sulfur on the Al sublattice at the Σ3 (112)[1-10] symmetric tilt grain boundary in RuAl with the CsCl structure, solute coverage of 2.29 nm⁻²
functional: DFT-r2SCAN
shortest S-Ru distance: 2.32 Å
shortest S-Al distance: 2.82 Å
Bader charge of the S solute: -0.65 e
expansion normal to the boundary, relative to the clean one: 0.00 Å